First-principles data

- Al6 Cr6 Mn1 (Immm), cell parameters taken from MnCr<sub>6</sub>Ga<sub>6</sub>: SCAN (remark: doubtful) spin polarisation near the Fermi level 2.75 %